formula; system; method; length of the new Zr-Si bond in the product [Å]
H-covered Si(100)-(2×1) at 1 ML (one H per dimer atom); reaction Si-H* + ZrCl4 → Si-ZrCl3* + HCl (ligand exchange on a hydrogen-ended surface), cell cross-section 1.18 nm² parallel to the surface; r²SCAN+rVV10; 2.68